| crystal | system | theory | remark | segregation energy from the film's middle (negative if favorable) [eV per Ga] |
|---|---|---|---|---|
| freestanding rutile-type TiO2 (P42/mnm) nanosheet with (110) faces and a thickness of 6 cation layers | 2×1 cell, bare, doped with 2 Ga for Ti and 1 O vacancy per 38 Å² cell, dopants in the outermost cation layer | PBEsol on r2SCAN+rVV10 geometries | the same calculation in r2SCAN+rVV10 missed its lab check | -0.274 |